The (1 0 2) surface plane of Sc2CuSi3 (Fmmm) was studied in r²SCAN, where its specific surface energy equals 1.29 J/m².
Zr3ZnS (Cmcm) was studied in r²SCAN, where its atomic volume equals 19.7 Å3/atom.
Gd3InO6 (Ia-3) was studied in HSE, where its E_form equals -3.04 eV atom⁻¹.
Within r²SCAN, Nb5Se4 (I4/m) is found to have an E_form of -0.80 eV atom⁻¹.